1. Mn3ZnS2Te2 (Pm), strained +2.4% in shear between [001] and [010]: r²SCAN+rVV10 maximum local spin moment 4.430 μB
2. gadolinium vanadate (P2/c), using the GdTaO4 cell parameters: TASK maximum local spin moment 6.756 μB
3. In2MnCdF6 (Fm-3m): HSE (remark: not the ground state) maximum local spin moment 4.457 μB
4. Ge2NiF6 (P-3): r²SCAN+SOC maximum local spin moment 1.767 μB, largest single-atom μ_orb (magnitude) 0.094 μB
5. Sr2MnO2Cl2 (I4/mmm): r²SCAN+rVV10 maximum local spin moment 4.215 μB
6. Mn2RuC6N6 (P-31m): N12 (remark: not the ground state) maximum local spin moment 4.365 μB
7. AgMn2InTe4 (I-42m), +1.5% biaxial strain in the (001) plane, other dimensions held: MS0 maximum local spin moment 4.372 μB, strain energy 5.504 meV atom⁻¹, average of the two in-plane principal stresses (tension taken as positive) 1.397 GPa
8. Ti6WO12 (R-3): r²SCAN (remark: doubtful: two programs disagree under PBEsol) maximum local spin moment 1.136 μB